r2SCAN gives Sc$_2$ZnN [No. 129] a net magnetic moment μ of 0.3 μ_B/atom.